DFT results

Compound & Symmetry & System & experiment & Theory & Remark & Result \\
\hline
InGa$_{3}$B$_{4}$O$_{12}$ & R32 & (0001)-plane biaxial strain: -0.8% & - & MACE-MPA-0+D3(BJ) (machine-learned potential) & - & strain energy E$_{s}$ 1.854 meV atom⁻¹; mean in-plane stress (negative in compression) -3.904 GPa \\
MgZnIn4O8 & F-43m & -1% biaxial strain in the (001) plane & - & revPBE+D3(BJ) & - & theoretical E$_{g}$^dir 1.530 eV \\
TaNbSi2 & Immm & - & - & GGA-PBEsol & - & compression modulus 185 GPa \\
Pt$_{2}$Si$_{3}$ & P6$_{3}$/mmc & (0001)-plane biaxial strain: -1.5% & - & MACE-MPA-0 (machine-learned potential) & without LO-TO splitting & highest phonon wavenumber at q = 0 (without LO–TO splitting) 341 cm⁻¹ \\
Hg4Sb & R-3m & at 1.5 GPa & - & MACE-MPA-0 (machine-learned potential) & doubtful: it relaxed to a cell whose proportions differ from the given one's by over 8% & mean atomic volume 26 Å³ per atom \\
paraelectric LN & - & at p = 20 GPa & LiNbO3 (R3c) at ambient pressure: smallest direct gap 4.0 eV (single crystal, 298 K, direct transition) & HSE06@PBE & - & theoretical E$_{g}$^dir 4.766 eV \\
La$_{2}$NP & R$\bar{3}$m & +1% biaxial strain parallel to (0001), zero out-of-plane strain & - & GGA-PBE & - & theoretical bandgap 0.0 eV \\
Co7PtPd6 & P4/mmm & - & - & GGA-PBEsol & - & mean density of states in a window of roughly ±0.4 eV centred on E$_{F}$ 1.224 states/eV per atom; degree of spin polarisation around E$_{F}$ -71.60 %; max. atomic spin moment m$_{s}$ 1.884 μ_B \\